DFT results

C vacancy near the interface of SiO₂ on the (0001) and (000-1) faces of 4H-SiC, interface 1: SiO₂ on Si-face 4H-SiC(0001), depth in SiC: 3.8 Å, nearest neighbors of site: 4 Si
functional: hybrid DFT (HSE06)
remark: one site in one model; this method missed its lab check
Et − Ev (-1/-2), 4H-SiC: 2.63 eV
E_CBM − ε(-1/-2) in 4H-SiC: 0.51 eV
-1/-2 trap level above the valence band edge of amorphous SiO₂: 4.75 eV
conduction band minimum of amorphous SiO₂ minus the (-1/-2) charge transition level: 2.72 eV